DFT results

When the reaction Rh(EtCp)(chd)* → Rh(chd)* + (EtCp)* on Rh(111) precovered with 5.7 NH per nm² (1.57 nm² cell, chd: 1,3-cyclohexadiene) is calculated with r2SCAN+rVV10//rev-vdW-DF2 (remark: the same calculation in rev-vdW-DF2 missed its lab check on clean surfaces' barriers; the clean surface's value is doubtful; DFT didn't follow the whole path; the slab's lower magnetic state isn't used; it binds differently on the clean surface), the transition-state destabilisation relative to the clean surface, both energies referenced to the gas (positive = less stable) is 2.30 eV.

We ran r2SCAN+rVV10//rev-vdW-DF2 on the reaction CH3CH2I* → C2H5* + I* on Ru(0001) precovered with 1.9 chd per nm² (1.59 nm² cell, chd: 1,3-cyclohexadiene) (remark: the same calculation in rev-vdW-DF2 missed its lab check on clean surfaces' barriers; the clean surface's cell may differ in width; further bonds break past the saddle) and found that its transition-state destabilisation relative to the clean surface, both energies referenced to the gas (positive = less stable) is 0.41 eV.

When the reaction Mo(CH2CHCHCH2)3* → Mo(CH2CHCHCH2)2(CH2CHCCH2)* + H* on Mo(110) precovered with 1.7 CH2CHCHCH2 per nm² (1.75 nm² cell) is calculated with RPBE//rev-vdW-DF2 (remark: the clean surface was searched harder than the layer), the transition-state destabilisation relative to the clean surface, both energies referenced to the gas (positive = less stable) is 3.07 eV.

When HCOOH* → HCOO* + H* on Cp-precovered Ir(211) (1.6 Cp/nm²) (lateral cell area: 1.82 nm²) is calculated with rev-vdW-DF2 (remark: this method missed its lab check on clean surfaces' barriers; the clean surface's cell may differ in width), the transition-state destabilisation relative to the clean surface, both energies referenced to the gas (positive = less stable) is -0.05 eV.